rubidium hexafluorogermanate [P42/mnm]
functional: a fit to the RPA's screening (on r²SCAN's bands)
range-separation parameter of the model dielectric function: 1.35 Å⁻¹